Computed values

The band of the Ge-H stretch of GeH2 bonded to two Si (the lower in wavenumber of 2 such; one mode per cell) at the reacting site before the step H* + H* → H2(g) (with both atoms from the first of two neighbouring top atoms that aren't dimerised (SiH-H and GeH-H); each site atom also has an outer H) on H-terminated Si(001)-(2×1) (computational cell 2.4 nm² in area) was studied in rev-vdW-DF2, where its mean bond length ⟨r⟩ of the stretching bonds equals 1.552 Å.

The band of the Si-O stretch of OH bonded to Si (mixed with the motion of the slab's own bonds; 4 modes per cell) on SiO2(101) (α-cristobalite) terminated by 2.4 OH and 2.4 trimethylsilyloxy groups per nm² (computational cell 1.6 nm² in area) was studied in rev-vdW-DF2 (remark: one of several forms of this termination), where its mean bond length ⟨r⟩ of the stretching bonds equals 1.636 Å.